DFT results

crystal; space group; system; method; remark; result
adsorbate-free Pt(111) surface; -; ordered monolayer of the alkyne C6H10 (R-C≡CH → RCC* + ½ H2, R = butyl); optB88-vdW on rev-vdW-DF2 geometries; "not checked against measurements; a small difference, which magnifies errors; at one density or more, includes a rearrangement of the surface"; "incremental reaction energy per added molecule (3.75 → 4.28 nm⁻², negative if exothermic) -1.7 eV; incremental reaction energy per added molecule (4.28 → 5.00 nm⁻², negative if exothermic) -1.4 eV"
monolayer CuSbP2S6 in the CuInP2S6 structure; -; coherent switching, fixed cell; DFT-LDA; not checked against measurements; ΔE_sw 141.08 meV per 10-atom cell
a regular Hf-O bond near the interface of HfO2 on In-terminated InAs(001); -; 3.2 Å into the amorphous HfO2 from interface 1, the upper cation-terminated (001) face of InAs against HfO2, total charge 0, reaction: among the atoms of Hf-O + H2, a step that breaks In-O, In-O, O-Hf, O-Hf, Hf-O and H-H and forms In-O, In-H, O-Hf, O-H, O-Hf, Hf-O and Hf-O; HSE06 + transition-state theory with a kT/h prefactor; "one path at one site in one model; a more direct path may be much lower; not checked against measurements"; "log10 of the ZPE-corrected forward rate constant in s⁻¹ at 125 °C 2.9; log10 of the ZPE-corrected forward rate constant in s⁻¹ at 400 °C 7.2; log10 of the reverse-reaction rate per second with zero-point vibrational energy correction, 125 °C 7.5; log10 of the reverse-reaction rate per second with zero-point vibrational energy correction, 400 °C 9.9"
F in fcc Al (at the Σ3 (111)[1-10] coherent twin STGB); -; substitutional at Al site, 7.24 solute atoms/nm²; r2SCAN + Landauer transport; "this method missed its lab check on pure metals' clean boundaries; the solute hardly binds there; the solute's site lies off the boundary plane; the solute changed the boundary's structure; may not be converged"; "impurity-induced excess boundary resistance (resistance × area) 0.854 fΩ m²; RA 0.990 fΩ m²; 1 − T̄ (T̄ = mean electron transmission probability) 58.0 %; ballistic Landauer conductance per unit area 0.5859 ×10¹⁵ S/m²"
a-InGaZnO (In:Ga:Zn = 2:3:1); -; "In atom (with a share of the trapped electrons; neighbours O at 2.17, 2.21, 2.23 and 2.28 Å; nearest metal In at 2.85 Å; 1.71 Å from the defect) at an O vacancy (charge 0; the missing O was bonded to 3 In and 1 Ga; nearest metals In at 1.7 Å, In at 2.3 Å, Ga at 2.5 Å, Ga at 2.8 Å and In at 2.8 Å)"; r2SCAN ΔSCF; "not checked against measurements; a learned potential made the glass"; E_B(In 3d) − ⟨E_B(In 3d, defect-free film)⟩ -0.44 eV
the reaction RhCl(PF3)2* → RhCl(PF3)* + PF3* on Rh(211); -; -; RPBE//rev-vdW-DF2; "it probably has a faster way to split; no saddle, as the path falls straight to the products"; highest energy on the proposed pathway, relative to the vapour-phase reactant -1.99 eV
hafnium zirconium oxide (HfZrO4); Cmmm; Rh on the Hf site; r2SCAN meta-GGA; the spin is unsure; "number of unpaired electrons per defect of charge -5 0.0; Rh site-projected magnetic moment inside the PAW augmentation sphere, defect charge +2 1.50 μB; Rh site-projected magnetic moment inside the PAW augmentation sphere, defect charge +1 1.17 μB; Rh site-projected magnetic moment inside the PAW augmentation sphere, defect charge 0 0.69 μB; Rh site-projected magnetic moment inside the PAW augmentation sphere, defect charge -2 0.83 μB; Rh site-projected magnetic moment inside the PAW augmentation sphere, defect charge -3 1.64 μB"
amorphous In-Ga-Zn oxide (In:Ga:Zn = 2:1:3); -; "Zn atom (bonded to 4 O; to 5 O without the defect; 3.76 Å from the defect) at an O vacancy holding one H (charge -1; as H on metal; the missing O was bonded to 2 In and 2 Zn; nearest metals Zn at 1.7 Å, In at 1.8 Å, Zn at 2.0 Å, In at 2.4 Å and In at 3.5 Å)"; r2SCAN meta-GGA; "such values missed their lab check; a learned potential made the glass; it may ionize in a larger cell; metals trap two of the electrons, and in HSE06 such forms are almost never as stable as charge +1"; "⁶⁷Zn quadrupolar coupling constant C_Q 14.8 MHz; EFG asymmetry parameter η 0.65"
amorphous In-Ga-Zn oxide (In:Ga:Zn = 2:1:1); -; "Ga atom (bonded to 4 O; 3.26 Å from the defect) at an O vacancy (charge 0; the missing O was bonded to 3 In and 1 Zn; nearest metals In at 1.8 Å, Zn at 2.1 Å, In at 2.3 Å, In at 2.3 Å and Ga at 3.3 Å)"; HSE06 on r2SCAN geometries; "such values missed their lab check; a learned potential made the glass; the sign means little, as η is near 1"; ⁷¹Ga quadrupolar coupling constant C_Q 16.2 MHz
interstitial F near the interface of amorphous HfO2 on amorphous InGa3Zn2O8; -; 5.4 Å into the amorphous InGa3Zn2O8 from interface 1, bonded to 1 Ga at charge +1, bonded to 2 Zn at charge -1, Fermi level at the VBM of amorphous InGa3Zn2O8, against F2 molecules; HISS; "one site in one model; not checked against measurements"; "formation energy for a defect charge of 0 -0.68 eV; formation energy for a defect charge of -1 0.76 eV"
reaction SiH2Cl2* → SiHCl2* + H* on Si-terminated CoSi2(111) precovered with 2.7 Me-amd per nm²; -; 1.49 nm² cell, Me-amd: N,N'-dimethylacetamidinate; r2SCAN+rVV10//rev-vdW-DF2; "not checked against measurements; the layer rearranges into a lower form than its reference; the layer has a lower arrangement that the search missed"; ΔE_r (each adsorbed species calculated separately) -0.84 eV
non-crystalline GeSe2; -; reaction Se-Se + HBr → Se-Br + H-Se of one molecule with one Se-Se bond, single bond picked as typical, 2.34 Å, attacked Se with Se/Ge neighbour counts 1/1, leaving Se with Se/Ge counts 1/1, angle 102° to the bond; r2SCAN+rVV10; "this method missed its lab check on reaction energies; a learned potential made the glass; the attacked bond doesn't fully break"; "free energy change of the reaction at 25 °C with every gaseous species at 1 bar 0.83 eV; free energy change of the reaction at 400 °C with every gaseous species at 1 bar 1.36 eV; free energy change of the reaction at 900 °C with every gaseous species at 1 bar 2.04 eV"
reaction AlH3(N(CH3)3)* → AlH2(N(CH3)3)* + H* on Al/Ni-terminated NiAl(110) precovered with 1.2 iPr-dad per nm²; -; 1.64 nm² cell, iPr-dad: 1,4-diisopropyl-1,4-diazabutadiene; harmonic transition-state theory on r2SCAN+rVV10//rev-vdW-DF2; "the same calculation in rev-vdW-DF2 missed its lab check on clean surfaces' barriers; may be too fast, as any rise to the separated fragments isn't counted"; "log10(k_f/s⁻¹) at 200 °C 12.8; log10(k_f/s⁻¹) at 300 °C 12.9; log10(k_f/s⁻¹) at 400 °C 12.9; log10 of the reactive sticking probability at 300 °C, assuming no blocking by the layer 0.0"
zinc-blende ZnSe; -; Al on the Zn site next to a vacant Zn site, charge -1, Cs symmetry, local vibrational mode: the 2nd highest of 3, mainly a stretch of Se-Al; PBEsol at r2SCAN's lattice; -; harmonic mode frequency ω (64-site supercell, Brillouin zone sampled at one point) 323 cm-1
amorphous In-Ga-Zn oxide (In:Ga:Zn = 1:1:2); -; "O atom (bonded to 2 In and 2 Zn; 3.31 Å from the defect) at an O vacancy (charge +2; the missing O was bonded to 1 Ga and 3 Zn; nearest metals Zn at 1.7 Å, Zn at 2.4 Å, Ga at 2.4 Å, Zn at 3.0 Å and Ga at 3.3 Å)"; r2SCAN meta-GGA; "not checked against measurements; a learned potential made the glass; includes a lasting rearrangement of the glass; without the cell's charged background, about 0.2 eV higher per unit of positive charge; with the core hole its sign may differ"; "initial-state O 1s core-level binding energy shift relative to the O average in the defect-free film -0.20 eV; O 1s binding energy shift without final-state effects, relative to the same atom in the absence of the defect -0.25 eV"
Co; Fm-3m; adsorbed H* on the (111) facet, H in a mid-terrace hcp site on unreconstructed vicinal (332), coordinated to 3 terrace Co, close-packed B-type steps (triangular microfacet), terrace width 11.3 Å, one H per 7.3 Å of step; DFT (PBEsol); not checked against measurements; E − E(most stable terrace site) 0.03 eV
pristine TiN(100); -; Cl atom (bonded to Ti of the surface) of reacted SiMe2Cl2 (split into C2H6ClSi (on Ti) and Cl (on Ti)), surface concentration Γ = 0.86 nm⁻²; r2SCAN ΔSCF on r2SCAN+rVV10 geometries; "not checked against measurements; other products may be lower"; "core-level Cl 2p3/2 binding-energy shift (relative to Cl bonded to Si in gaseous SiMe2Cl2, after adding the adsorbate-free surface's work function) -5.04 eV; initial-state part of the Cl 2p3/2 shift (relative to Cl bonded to Si in gaseous SiMe2Cl2, after adding the adsorbate-free surface's work function) -2.52 eV; final-state (screening) part of the Cl 2p3/2 shift (relative to Cl bonded to Si in gaseous SiMe2Cl2, after adding the adsorbate-free surface's work function) -2.52 eV"
tetragonal SrTiO3; I4/mcm; Co on the Ti site, spin state with total moment 3 μB for defect charge 0 and 4 μB for defect charge -1, metastable form of the defect at charge 0; HISS; "depends on the cell's size; the host itself traps this carrier about as well; may include a distortion of the host itself; this method missed its lab check"; "E(0/−1) - E_VBM 0.68 eV; E_CBM - E(0/−1) 3.37 eV"
Hf–N bond cleavage in Hf(OH)3-NHHf(OH)3 (a cluster model of the oxidized hafnium nitride surface) by F⁻ in aqueous solution; -; 3 additional explicit waters, etchant concentration 1 mol/L, via initial coordination of the entering group to the metal; ωB97M-V/SMD//B3LYP-D4; "this method missed its lab check; the metal has fewer neighbors than in many solids, so may react far more easily than its film; the metal may hold too few waters; ωB97M-V's barriers on metals are below measured ones; forms with a further bridge, which can be much lower, were left out"; "gas-phase electronic component of the free-energy barrier at 25 °C 64.0 kJ/mol; continuum solvation correction ΔΔG_solv to the free-energy barrier at 25 °C 1.5 kJ/mol; ZPE correction to the activation free energy at 25 °C -2.6 kJ/mol; ΔH‡_thermal (25 °C, excl. ZPE) -0.2 kJ/mol; entropy correction (-TΔS) to the Gibbs activation energy at 25 °C -0.4 kJ/mol"
amorphous In-Ga-Zn oxide (In:Ga:Zn = 3:1:2); -; O atom (of those within 4 Å) whose 1s level changes most at an O vacancy (charge +2); r2SCAN with a full core hole; "such values missed their lab check; a learned potential made the glass; some sites aren't minima in HSE06; some sites include a lasting rearrangement of the glass"; "6-site mean of the normalised first moment M_1/M_0 of the O K-edge XAS for absorbers bonded to 2 In, 1 Ga and 1 Zn (528–548 eV integration window, 1 eV broadening, calibrated against the measured ZnO peak) 538.49 eV; spectral centroid E_c of the O K-edge absorption over 528–548 eV at 1 eV broadening, calibrated using the measured ZnO peak and averaged over the 5 sites with 2 In + 2 Zn coordination 538.30 eV; O K-edge NEXAFS centroid position (528 to 548 eV, broadened by 1 eV, energy axis calibrated on the experimental ZnO peak, mean of the 3 absorbing sites with a first coordination shell of 3 In) 538.16 eV; 3-site mean of the normalised first moment M_1/M_0 of the O K-edge XAS for absorbers bonded to 1 In, 1 Ga and 1 Zn (528–548 eV integration window, 1 eV broadening, calibrated against the measured ZnO peak) 538.37 eV; ΔE_onset at the O K absorption edge (same atom, with defect minus without), mean over 29 sites -0.07 eV; minimum signed shift among 29 sites of the O K-edge NEXAFS onset from that of the same atom in the defect-free cell -1.44 eV"
dissociation of adsorbed Al(C2H5)I2 into adsorbed AlI2 and C2H5 on the (101) surface of θ-CuAl2, Al/Cu-terminated; -; -; rev-vdW-DF2; this method puts whole depositions too far uphill; ΔE_r (each adsorbed species calculated separately) 0.31 eV
W(110) surface with a 1/2 ML (2×1) oxygen overlayer in threefold sites; -; "Cl atom (in Cl3Hf; bonded to Hf; one of 2 alike) of reacted HfCl4 (split into Cl3Hf (on O and W) and Cl (on W)), surface concentration Γ = 0.88 nm⁻²"; r2SCAN ΔSCF on r2SCAN+rVV10 geometries; "its lab check passed, but had no case like this; other products may be lower"; E_B(Cl 2p3/2) (E_F = 0, calibrated to one experimental line) 198.65 eV
ZnInGaO4; R3m; Sb on Zn's site, ordered model, charge +2, 1 unpaired electron, no free-carrier scattering, averaged over directions; r2SCAN + T-matrix and Boltzmann transport; "this method missed its lab check on dopants that give free carriers; the defect's scattering is probably a little low; leaves out scattering by the defect's spin or reorientation; the real, disordered material conducts heat much less well"; "threshold defect concentration (10% decrease in lattice thermal conductivity κ_lat, 300 K) 4.6e+18 cm^-3; threshold defect concentration (50% decrease in lattice thermal conductivity κ_lat, 300 K) 1.1e+20 cm^-3"
a Si dangling bond (backed by three C) near the interface of SiO2 on 4H-SiC(11-20); -; 0.8 Å into the 4H-SiC from interface 2, total charge 0, reaction: Si• + H2 → Si-H + H; r2SCAN+rVV10; "one path at one site in one model; the same calculation in HSE06 missed its lab check"; E(separated products) − E(separated reactants) 0.94 eV
diamond cubic Si; Fd-3m; substitutional Au dopant next to O in an interstitial position, total magnetization (μB): 1 for q = 0, 0 for q = -1; DD-r2SCAN + one-dimensional multiphonon theory with HSE06 coupling; "from an extrapolated curve; other routes probably dominate; such values missed their lab check badly, and real capture can be far faster"; direct multiphonon hole capture cross-section at room temperature, charge state -1 4.9e-23 cm²
transition state of the gas-phase reaction Mo(MeCp)(CO)2(NO) + SiH(OSiH3)3 → MoH(CO)2(NO) + Si(OSiH3)3(cyclo[C(CH3)CHCHCHCH]); -; "singlet path; second reactant: a molecular model of a hydride; surface modeled: silica"; ωB97X-D3(BJ); -; "imag. freq. (abs. value) 49 cm-1; r(Mo–Si) for the extra bond linking the two reactants 3.03 angstrom; MBO of the extra Mo–Si bond between the two reactants 0.19; Hirshfeld charge of the first reactant fragment 0.32 e"
Hf(HN(CH3)2)(N(CH3)2)Cp(NH) adsorbed on Hf/N-terminated HfN(100); -; -; rev-vdW-DF2; some starts fell apart, so it may be short-lived; "net Bader charge of the adsorbate -1.08 e; work function shift on adsorption at 1 adsorbate per 1.54 nm² -0.58 eV; maximum harmonic vibrational wavenumber of the adsorbate 3403 cm-1"
unsupported 8-cation-layer (011) slab cleaved from ferroelectric o-ZrO2 (Pca21); -; polarization along c, 1 OH⁻ adsorbed on the positive surface and 1 H⁺ on the negative surface per 38 Å² cell; r2SCAN+rVV10; "not checked against measurements; the bare film is only metastable; sensitive to the arrangement of H"; IE shift vs. bare film (from bulk E_v, avg. of both faces) 0.50 eV
HCHO* → HCO* + H* on Mo(110) precovered with 12.5 CO/nm²; -; supercell area of 1.12 nm²; RPBE//rev-vdW-DF2; the barrier may be too high, as the path starts above the reactants' lowest state; "reverse barrier referenced to the products adsorbed separately 0.73 eV; difference in gas-referenced transition-state energy between the covered and clean surfaces (covered − clean) 2.43 eV"
Ge-O bond breaking by HF2⁻(aq) in GeO2 modeled as a Ge(OGeH3)(OH)2-OGeH3 cluster; -; 3 extra explicit H2O, [etchant] = 1 M, associative pathway; B3LYP-D4/C-PCM; this method missed its lab check; free energy difference at 25 °C between the two points that fix the ωB97M-V barrier (upper minus lower) 32.0 kJ/mol
amorphous Ga2O3 (a-Ga2O3); -; "Ga atom (bonded to 5 O; 3.68 Å from the defect) at an O vacancy holding two H (charge 0; as two H on metals; the missing O was bonded to 3 Ga; nearest metals Ga at 1.8 Å, Ga at 1.9 Å, Ga at 2.0 Å, Ga at 2.8 Å and Ga at 3.2 Å)"; LAK on r2SCAN geometries; "such values missed their lab check; a learned potential made the glass"; ⁷¹Ga quadrupolar coupling constant C_Q 20.7 MHz
cyclo[CH2CH2CH2CH2CH2CH2] adsorbed on Al/Ru-terminated RuAl(110); -; -; rev-vdW-DF2; -; longest C–C bond in the adsorbed species 1.53 angstrom